Simulation summary

compound & space group & method & result \\
\hline
Mn2IrCo2PdGa2 & Fmm2, No. 42 & DFT (r2SCAN) & DOS within ~0.4 eV of EF 0.407 states/eV per atom; spin polarization ratio near the Fermi energy 6.71 %; maximum local spin moment 3.761 μB; energy relative to the ordered P-4m2 structure 38.76 meV/atom \\
Cu9In2Ge & P4/mmm & hybrid DFT (HSE06) & DOS within ~0.4 eV of EF 0.256 states/eV per atom \\